First-principles data

Task: estimate the ωB97X-D3(BJ) result for gaseous SiEt2⁺ (doublet, cation of: diethylsilicon).
Answer: shortest distance from the central silicon atom to a ligand carbon atom 1.820 Å, longest Si–C distance from the central atom to a ligand 1.855 Å and bond angle ∠(C–Si–C) 121 °

Task: estimate the HSE06//r2SCAN+rVV10 result for the reaction HF(g) → HF(surface, split or whole) on initially bare amorphous HfO2 surface at an adsorbed HF coverage of 5.0 nm⁻² (1.20 nm² cell) (remark: not checked against measurements; a rebuilt layer, which a real surface needn't reach; one patch of a glass that a learned potential made).
Answer: mean energy change of the reaction on going from zero to this coverage -1.64 eV and average ΔE of reaction over the coverage range from 2.5 per nm² to the present coverage -1.31 eV

Q: What does r2SCAN-D4/SMD//B3LYP-D4 give for the aqueous GeH2(OH)-SiH3 + OH⁻ reaction (Ge–Si cleavage, SiGe cluster model) (3 further explicit waters, etchant at 1 mol/L, associative path) (remark: this method missed its lab check)?
A: The G(product complex) − G(separated reactants) at 25 °C is -7.1 kJ mol⁻¹.

Q: What does PBE0-D3(BJ) on r2SCAN+rVV10 geometries give for the reaction Si-O + H2 → Si-H + H-O of one molecule with one Si-O bond in methylated silica glass (SiCOH) with three Si atoms for every two methyl groups (simulation cell Si27C18O45H54) (at one 1.63 Å bond picked for a low transition state, with the attacked Si bonded to 3 O and 1 C, and the leaving O to 2 Si at an angle of 134° to the bond) (remark: the glass is a bond-switching model)?
A: The calculated Γ-point band gap of the cell before the molecule is introduced is 7.88 eV, the calculated supercell band gap at Γ with the unreacted molecule nearby is 7.96 eV, the calculated Eg(Γ) at the transition state is 6.95 eV and the calculated Eg (supercell, Γ, product state) is 7.74 eV.

Q: What does r2SCAN+rVV10 give for the reaction Hf(NMe2)4 → Hf(NMe2)3* + NMe2* (Hf(NMe2)4 = tetrakis(dimethylamido)hafnium) at a full inhibitor layer of (dimethylamino)trimethylsilane (bound by SiMe3(NMe2) → SiC5H14N* + ½ H2; 2.0 per nm²) on Co (0001), bare (1.47 nm² cell) (remark: not checked against measurements; a structure isn't fully relaxed; from a constrained structure, not a true saddle; the inhibitors move aside, over an unknown barrier)?
A: The saddle-point energy relative to the isolated reactants is 1.47 eV and the Ea from the adsorbed state is 2.34 eV.

Q: What does RPBE ΔSCF on r2SCAN+rVV10 geometries give for a Ga atom (in CH3Ga; bonded to C, and to 3 Ru of the surface) of reacted GaMe3 (split into CH3Ga (on Ru) and 2 × CH3 (on Ru)) on Ru(0001), with a quarter layer of O in hcp hollows (2×2) (coverage 0.99 per nm²) (remark: its lab check passed, but had no case like this; its calibration, in a metal, may not carry over; other products may be lower)?
A: The gallium 2p3/2 electron binding energy below the Fermi level after calibration against a single experimental peak is 1116.23 eV.

Task: estimate the PBE0-D3(BJ)//ωB97X-D3(BJ) result for the gas-phase dissociation TaEtCl2 → TaCl2 + C2H5 (remark: not checked against measurements; a ground state's spin is unsure).
Answer: bond dissociation energy (BDE) at 0 K 2.82 eV

Task: estimate the ωB97M-V without VV10//ωB97X-D3(BJ) result for gaseous BCl3(NHMe2) (name: trichloro(dimethylamine)boron) (remark: not checked against measurements).
Answer: isotropic static electronic polarizability 13.5 Å3

Task: estimate the RPBE result for a single Mo adatom on one layer of pseudomorphic Nb on Ta(110) (remark: not checked against measurements; the added element's arrangement is assumed).
Answer: adatom migration barrier for hopping in the most favourable direction 0.406 eV

Q: What does optB86b-vdW on r2SCAN geometries give for a Ge_Si center in MoSi2 (molybdenum disilicide) in I4/mmm (rich limits set by the pure elements or spontaneous vacancies, ignoring other compounds) (remark: not checked against measurements; may not be converged with the cell's size)?
A: The dissolution energy of Ge from bulk Ge (Mo-rich) is -0.09 eV and the dissolution energy of Ge from bulk Ge (Si-rich) is 0.60 eV.

Q: What does r2SCAN-D4//ωB97X-D3(BJ) give for the gas-phase silylation BCl3 + Si2H6 → BCl2SiH3 + SiH3Cl (remark: not checked against measurements)?
A: The enthalpy change of the reaction at 298 K is 7.9 kJ mol⁻¹.

Q: What does harmonic transition-state theory on optB88-vdW//rev-vdW-DF2 give for CHC(ads) → C2(ads) + H(ads) on Si-terminated CoSi2(111) (remark: the same calculation in rev-vdW-DF2 missed its lab check on barriers)?
A: The log10 of the forward rate constant in s⁻¹ at 200 °C is -1.1, the log10 of the forward rate constant in s⁻¹ at 300 °C is 1.4, the log10 of the forward rate constant in s⁻¹ at 400 °C is 3.2 and the log10 of the site-normalized backward rate constant in s⁻¹ at unit coverages, 300 °C is 4.6.